Our DFT code (PBE) run on Cu3Pd/Ir(111), 35 °C, 100 Pa finished: lowest energy of exchange with the subsurface layer = 0.83 eV, Ea(O + H) = 0.89 eV, base-10 logarithm of the cleaning time in seconds = 1.16
RPBE run on Pd3Zn/Rh(111) under −1% strain at 285 °C finished: lowest energy of exchange with the subsurface layer = 0.51 eV, Ead of CO = -1.27 eV
Our DFT code (PBE) run on Pt3Pd/Ir(111) at −2% strain, 75 °C, 10000 Pa finished: lowest energy of exchange with the subsurface layer = 0.38 eV, Ea(O + H) = 0.86 eV, Ea(OH + H) = 0.30 eV, base-10 logarithm of the cleaning time in seconds = -0.73
RPBE run on −2%-strained Pt/Ru(0001) surface at 5 Pa and 300 °C finished: lowest energy of exchange with the subsurface layer = 1.01 eV, Ea(O + H) = 0.70 eV, Ea(OH + H) = 0.29 eV
VASP (RPBE) run on Pt3Ga/Re(0001) under −1.5% strain at 250 °C finished: lowest energy of exchange with the subsurface layer = 1.05 eV, Ead of CO = -0.948 eV, atop M–CO stretch frequency = 438 cm-1, ν(C–O) of atop CO = 2067 cm-1
VASP (RPBE) run on Ru(0001) (T = 300 °C, p = 100 Pa) finished: lowest energy of exchange with the subsurface layer = 0.00 eV, Ea(OH + H) = 1.12 eV, base-10 logarithm of the cleaning time in seconds = 2.62
Our DFT code (PBE) run on Cu3Ga-covered iridium (111) strained by −1% and held at 150 °C under 10000 Pa finished: lowest energy of exchange with the subsurface layer = 0.64 eV, Ea(O + H) = 1.20 eV, base-10 logarithm of the cleaning time in seconds = 0.94
RPBE run on Rh(111) (T = 160 °C, p = 100 Pa) finished: lowest energy of exchange with the subsurface layer = 0.00 eV, Ea(O + H) = 1.20 eV, Ea(OH + H) = 0.82 eV
VASP (RPBE) run on Cu/Ir(111), 250 °C, 2 Pa finished: lowest energy of exchange with the subsurface layer = 0.69 eV, Ea(O + H) = 1.05 eV, base-10 logarithm of the cleaning time in seconds = 0.61
VASP (RPBE) run on Pt3Au on Pt(111) finished: lowest energy of exchange with the subsurface layer = 0.37 eV, vertical distance of OH above the scaling line = 0.33 eV, oxygen reduction overvoltage = 0.628 V, overpotential η of hydrogen evolution = 0.18 V
Our DFT code (PBE) run on Pt3Sn/Ru/Pt(111) at +1.5% strain, 150 °C finished: lowest energy of exchange with the subsurface layer = 0.54 eV, atop M–CO stretch frequency = 459 cm-1, temperature for thermal desorption = 365 K, CO* coverage = 0.25 ML
VASP (RPBE) run on Ir3Au on Ir(111) finished: lowest energy of exchange with the subsurface layer = 1.17 eV, vertical distance of OH above the scaling line = 0.19 eV, oxygen reduction overvoltage = 0.938 V, dissolution potential (E_diss) = 1.16 V
Our DFT code (PBE) run on Pt/Rh(111), 160 °C, 100 Pa finished: lowest energy of exchange with the subsurface layer = 0.29 eV, Ea(O + H) = 0.77 eV, Ea(OH + H) = 0.20 eV, base-10 logarithm of the cleaning time in seconds = -3.08
RPBE run on +2%-strained Rh/Ru(0001) surface at 10 Pa and 135 °C finished: lowest energy of exchange with the subsurface layer = 0.46 eV, Ea(O + H) = 1.18 eV, Ea(OH + H) = 0.86 eV
Our DFT code (PBE) run on Os(0001) at +1% strain, 25 °C, 1000 Pa finished: lowest energy of exchange with the subsurface layer = 0.00 eV, Ea(O + H) = 1.61 eV, Ea(OH + H) = 0.82 eV
VASP (RPBE) run on −0.2% strained Pd/Re/Ru(0001) at 190 °C finished: lowest energy of exchange with the subsurface layer = 1.60 eV, Ead of CO = -0.801 eV, atop M–CO stretch frequency = 387 cm-1, ν(C–O) of atop CO = 2055 cm-1
Our DFT code (PBE) run on Pd/Pt(111) (ε = +2%, T = 240 °C) finished: lowest energy of exchange with the subsurface layer = -0.03 eV, Ead of CO = -1.89 eV, atop M–CO stretch frequency = 465 cm-1, ν(C–O) of atop CO = 2058 cm-1
RPBE run on Cu(111) (ε = +1.5%, T = 400 °C, p = 100 Pa) finished: lowest energy of exchange with the subsurface layer = 0.00 eV, Ea(O + H) = 1.05 eV
RPBE run on Pt overlayer on Ir(111) at a temperature of 300 °C and a pressure of 100 Pa finished: lowest energy of exchange with the subsurface layer = 0.62 eV, Ea(O + H) = 0.84 eV, Ea(OH + H) = 0.28 eV
Our DFT code (PBE) run on Pt/Re/Ru(0001), 25 °C, 1 Pa finished: lowest energy of exchange with the subsurface layer = 1.09 eV, Ea(O + H) = 0.64 eV, Ea(OH + H) = 0.43 eV, base-10 logarithm of the cleaning time in seconds = 0.46
VASP (RPBE) run on Rh-covered Ir(111) at a strain of −2% finished: lowest energy of exchange with the subsurface layer = -0.06 eV, vertical distance of OH above the scaling line = -0.01 eV, oxygen reduction overvoltage = 1.18 V
Our DFT code (PBE) run on Os3Au-covered ruthenium (0001) strained by −1% and held at 300 °C under 10000 Pa finished: lowest energy of exchange with the subsurface layer = -0.32 eV, Ea(OH + H) = 0.92 eV, base-10 logarithm of the cleaning time in seconds = 1.45
Our DFT code (PBE) run on Ir/Re/Ru(0001), 80 °C, 100 Pa finished: lowest energy of exchange with the subsurface layer = 0.91 eV, Ea(O + H) = 0.85 eV, base-10 logarithm of the cleaning time in seconds = 1.88
VASP (RPBE) run on −1%-strained Cu/Ru(0001) surface at 10 Pa and 145 °C finished: lowest energy of exchange with the subsurface layer = 1.31 eV, Ea(O + H) = 1.02 eV, base-10 logarithm of the cleaning time in seconds = 1.90